{"compound": "Im-3 IrAs3(110) on F-43m TiPtGe(110)", "method": "r2SCAN+rVV10", "W_sep [J/m^2]": 2.88, "shortest interfacial contact distance [Å]": 2.50, "interfacial dipole shift [eV]": 0.08}
{"compound": "Ru(0001) on an Y2Si2O7(110) substrate", "method": "r2SCAN+rVV10", "remark": "this method failed a lab check: a work of adhesion's change between two substrates", "W_sep [J/m^2]": 1.22, "W_adh (upper limit 2 × metal surface energy) [J/m^2]": 1.22, "contact angle [°]": 129}
{"compound": "orthorhombic Ge2ON2(010) on top of β-TeO3(10-11)", "method": "r2SCAN+rVV10", "W_sep [J/m^2]": 2.56, "shortest interfacial contact distance [Å]": 1.41, "interfacial dipole shift [eV]": -0.81}
{"compound": "hexagonal Ti(10-10) on top of enargite-type Cu3PSe4(010)", "method": "r2SCAN+rVV10", "remark": "this method failed a lab check: work of separation", "W_sep [J/m^2]": 3.81}
{"compound": "tetragonal Cr5B3(112) on top of hexagonal ZnS(10-10) [4H polytype]", "method": "r2SCAN+rVV10", "remark": "this method failed a lab check: work of separation", "W_sep [J/m^2]": 2.18}
{"compound": "I4/mmm HfH2(112) on F-43m TiCoSb(110)", "method": "r2SCAN+rVV10", "remark": "this method failed a lab check: work of separation", "W_sep [J/m^2]": 2.36}
{"compound": "Pd(001) on a Mo2C(110) substrate", "method": "r2SCAN+rVV10", "W_sep [J/m^2]": 4.20, "W_adh (upper limit 2 × metal surface energy) [J/m^2]": 4.20, "contact angle [°]": 0, "interfacial separation [Å]": 1.46}
{"compound": "Fm-3m Cu(100) on P-3m1 PtS2(0001)", "method": "r2SCAN+rVV10", "remark": "this method failed a lab check: work of separation", "W_sep [J/m^2]": 1.40}